rhombohedral ZnGaSbTe [R3m] by r²SCAN+rVV10 (remark: the crystal is unstable) → energy of decomposition releasing solid tellurium 0.99 eV per Te atom
BiSiTe3 [R-3] by r²SCAN+rVV10 → energy of decomposition releasing solid tellurium 0.29 eV per Te atom, relative mass loss Δm/m0 for the first Te removal step 30.9 %